Computed values

[transition-state theory on optB88-vdW//r2SCAN+rVV10 (no better than guessing on published processes)] bare Ru(0001) versus methylated amorphous SiO2 (a model of SiOCH), with 2.8 Si-CH3 and 1.4 OH per nm², initial uptake of (2,4-dimethylpentadienyl)(ethylcyclopentadienyl)ruthenium after the inhibitor 3-hexyne (100 Pa; a full layer wherever it stays), precursor partial pressure 10 Pa (remark: r2SCAN+rVV10 missed its lab check on sticking probabilities; first steps on ideal surfaces, not a film's selectivity; one patch of a glass that a learned potential made; the limits are for a further step that takes 1 s or no time; the slab may have a lower form; this approach missed its lab check on selectivity; uptake on Ru(0001) is rough; uptake on SiOCH may be too low): lower limit of log10 of the uptake rate on Ru(0001) over that on SiOCH (150 °C) = -14.9, upper limit of log10 of the uptake rate on Ru(0001) over that on SiOCH (150 °C) = -13.4